Computed values

InGaZnO₄ in a low-density amorphous state at 5.24 g/cm³, Zn atom (bonded to 3 O; 3.14 Å from the defect) at an O vacancy (charge +2; the missing O was bonded to 2 Ga and 1 Zn; nearest metals Zn at 2.8 Å, Ga at 3.0 Å, Ga at 3.1 Å, Ga at 3.1 Å and Zn at 3.1 Å) | DFT-r2SCAN (remark: such values missed their lab check; a learned potential made the glass; includes a lasting rearrangement of the glass) | ⁶⁷Zn quadrupolar coupling constant C_Q 44.8 MHz | η_Q 0.51
amorphous indium gallium zinc oxide with an atomic ratio of In:Ga:Zn = 5:1:6, Zn atom (bonded to 4 O at 1.98 to 2.08 Å), pristine, quenched model 4 | HSE06 on r2SCAN geometries (remark: such values missed their lab check; a learned potential made the glass) | ⁶⁷Zn quadrupolar coupling constant C_Q 13.0 MHz